Computed values

bixbyite In$_{2}$O$_{3}$, Mo–vacancy complex (Mo$_{\mathrm{In}}$–V$_{\mathrm{In}}$), In sites with 6 O ligands, mean bond length 2.19 Å, and 6 O ligands, mean bond length 2.19 Å, net spin moment 1 μB when the charge is +3 and 0 μB when it is +2 by HSE (remark: one charge is never the lowest (negative U); a lower electronic state was found; such values missed their lab check) => E(q = +3, R$_{eq}$ of q = +2) − E(q = +3, R$_{eq}$ of q = +3) 1.42 eV, mean number of phonons emitted (Huang–Rhys factor) on relaxing in charge state +3 from the charge +2 geometry 42, 1D effective phonon energy ħΩ, charge +3, +3/+2 CCD 31 meV, E(q = +2, R$_{eq}$ of q = +3) − E(q = +2, R$_{eq}$ of q = +2) 1.43 eV, mean number of phonons emitted (Huang–Rhys factor) on relaxing in charge state +2 from the charge +3 geometry 44, 1D effective phonon energy ħΩ, charge +2, +3/+2 CCD 30 meV
diamond cubic Si [Fd$\bar{3}$m, #227], In–Ni complex (In$_{\mathrm{Si}}$–Ni$_{\mathrm{i}}$), M$_{tot}$ = 1 μ_B at q = 0, M$_{tot}$ = 0 μ_B at q = -1, metastable state at q = -1 by HSE (remark: such values missed their lab check) => E(q = 0, R$_{eq}$ of q = -1) − E(q = 0, R$_{eq}$ of q = 0) 0.09 eV, mean number of phonons emitted (Huang–Rhys factor) on relaxing in charge state 0 from the charge -1 geometry 4.9, 1D effective phonon energy ħΩ, charge 0, 0/-1 CCD 19 meV, E(q = -1, R$_{eq}$ of q = 0) − E(q = -1, R$_{eq}$ of q = -1) 0.09 eV, mean number of phonons emitted (Huang–Rhys factor) on relaxing in charge state -1 from the charge 0 geometry 4.7, 1D effective phonon energy ħΩ, charge -1, 0/-1 CCD 19 meV
alpha-quartz SiO$_{2}$ [P3$_{2}$21, #154], Zr–vacancy complex (Zr$_{\mathrm{Si}}$–V$_{\mathrm{O}}$), overall spin moment 1 μB when the defect charge is +1, 0 μB when it is 0 by DD-r²SCAN (remark: one charge is never the lowest (negative U); such values missed their lab check) => E(q = +1, R$_{eq}$ of q = 0) − E(q = +1, R$_{eq}$ of q = +1) 1.53 eV, mean number of phonons emitted (Huang–Rhys factor) on relaxing in charge state +1 from the charge 0 geometry 35, 1D effective phonon energy ħΩ, charge +1, +1/0 CCD 37 meV, E(q = 0, R$_{eq}$ of q = +1) − E(q = 0, R$_{eq}$ of q = 0) 1.66 eV, mean number of phonons emitted (Huang–Rhys factor) on relaxing in charge state 0 from the charge +1 geometry 32, 1D effective phonon energy ħΩ, charge 0, +1/0 CCD 46 meV
monoclinic Ga$_{2}$O$_{3}$, C–vacancy complex (C$_{\mathrm{O}}$–V$_{\mathrm{O}}$), at O sites with 3 Ga neighbors (average 1.91 Å) and 4 Ga neighbors (average 2.01 Å), spin moment 1 μB in the +1 charge state and 0 μB in the 0 charge state, with the +1 charge state in a metastable structure by r²SCAN (remark: one charge is never the lowest (negative U); such values missed their lab check) => E(q = +1, R$_{eq}$ of q = 0) − E(q = +1, R$_{eq}$ of q = +1) 1.04 eV, mean number of phonons emitted (Huang–Rhys factor) on relaxing in charge state +1 from the charge 0 geometry 28, 1D effective phonon energy ħΩ, charge +1, +1/0 CCD 30 meV, E(q = 0, R$_{eq}$ of q = +1) − E(q = 0, R$_{eq}$ of q = 0) 1.21 eV, mean number of phonons emitted (Huang–Rhys factor) on relaxing in charge state 0 from the charge +1 geometry 28, 1D effective phonon energy ħΩ, charge 0, +1/0 CCD 37 meV